Calculated properties

Formula & Space group & System & Method & Remark & Result \\
\hline
amorphous In-Ga-O with In:Ga = 1:5 & - & O atom (bonded to 1 In and 2 Ga at 1.81 to 2.12 Å), quenched, defect-free, sample ID 8 & r2SCAN with semicore states & such values missed their lab check; a learned potential made the glass & ¹⁷O quadrupolar coupling constant C_Q 5.45 MHz \\
the aqueous cleavage of the Si-O bond of Si(NH2)3-OSiH3 (a cluster model of silicon oxynitride) by H2F3⁻ & - & 3 further explicit waters, etchant at 1 mol/L, associative path & r2SCAN-D4/SMD//B3LYP-D4 & this method missed its lab check & Gibbs free energy of the reactant complex relative to the separated reactants at 25 °C -7.5 kJ/mol; Gibbs free energy of the first transition state (Si-F bond formation and H transfer) relative to the separated reactants at 25 °C 15.7 kJ/mol; G_rel of the 1st intermediate (adduct, T = 25 °C, referenced to separated reactants) -48.7 kJ/mol; ΔG(separated reactants → TS2) at 25 °C with 2 H transfers in TS2 -34.7 kJ/mol; free energy of intermediate 2 (an adduct) with respect to the isolated reactants at 25 °C -58.3 kJ/mol; Gibbs free energy of TS3 (Si–O bond formation with H transfer) relative to the separated reactants at 25 °C -14.4 kJ/mol \\
N vacancy complexed with added oxygen near the interface of a Si3N4 film with its Si(001) substrate & - & depth in a-Si3N4 = 0.3 Å, relative to interface 1 & HSE06 & one site in one model; the defect moves or rebonds away from this site & net magnetic moment (spin only) in charge state 0 1 μ_B; d_min of the O atom (bond to Si, q = 0) 1.587 Å; atomic charge of O in the intrinsic atomic orbital basis, charge state 0 -0.90 e; largest atomic Hirshfeld spin population, on Si, charge state 0 0.24 μ_B \\
amorphous In-Ga-O with In:Ga = 1:1 & - & Ga atom (bonded to 4 O; 3.70 Å from the defect) at interstitial H (charge +1; as a hydroxyl; nearest metals In at 2.7 Å, In at 2.7 Å, In at 2.8 Å, Ga at 3.0 Å and Ga at 3.4 Å) & HSE06 on r2SCAN geometries & such values missed their lab check; a learned potential made the glass & ⁷¹Ga C_Q -18.3 MHz \\
the gas-phase protolysis Co(acac)2 + CH3OH → Co(CH3O)(acac) + Hacac & - & Hacac: acetylacetone (enol), acac: acetylacetonate & collision-limit rate theory on PBE0-D3(BJ)//ωB97X-D3(BJ) & the same calculation in ωB97M-V missed its lab check on rates; no saddle was found, and the real rate may be far lower & log10 rate constant (upper bound, cm3 molecule-1 s-1, 100 °C, high-P limit) -23.6; log10 rate constant (upper bound, cm3 molecule-1 s-1, 200 °C, high-P limit) -20.1; log10 rate constant (upper bound, cm3 molecule-1 s-1, 300 °C, high-P limit) -17.9; log10 rate constant (upper bound, cm3 molecule-1 s-1, 400 °C, high-P limit) -16.3 \\
titanium & P63/mmc & self-supporting film (orientation (10-10), thickness 1.78 nm), conduction along [1-210] at 300 K, 14 layers of atoms, each face ending in Ti and cut 0.85 Å above the layer beneath & r2SCAN & not checked against measurements; magnetic here, unlike the bulk, perhaps spuriously; functionals differ widely on its moments; the density wasn't fully converged; its bands differ slightly from the self-consistent ones & G_ball/W (ΔE_F = -0.2 eV) 12.8 G₀/nm; G_ball/W (ΔE_F = -0.1 eV) 12.7 G₀/nm; G_ball/W (ΔE_F = +0.1 eV) 14.3 G₀/nm; G_ball/W (ΔE_F = +0.2 eV) 15.7 G₀/nm \\
GaAlAs2 (P-4m2) with Te on 1.56% of the As sites (3.4×10²⁰ cm⁻³) & - & ordered alloy, periodic array of neutral dopants, at the undoped r2SCAN lattice, no spin-orbit coupling & LAK on r2SCAN geometries & not checked against measurements & dopant scattering strength for electrons 0.00 eV from the band edge at scattering vector 1.11 Å⁻¹, as rms matrix element times cell volume 13 eV Å³ \\
gaseous Ta(vinyl)Cl4 & - & name: tetrachloro(vinyl)tantalum & G0W0@ωB97X-D3(BJ)//ωB97X-D3(BJ) & not checked against measurements & binding energy of occupied level 7, counted from the highest, with levels of like energy grouped 13.2 eV; binding energy of occupied level 8, counted from the highest, with levels of like energy grouped 13.7 eV; binding energy of occupied level 9, counted from the highest, with levels of like energy grouped 13.7 eV; binding energy of occupied level 10, counted from the highest, with levels of like energy grouped 14.2 eV; binding energy of occupied level 11, counted from the highest, with levels of like energy grouped 14.5 eV; binding energy of occupied level 12, counted from the highest, with levels of like energy grouped 14.9 eV \\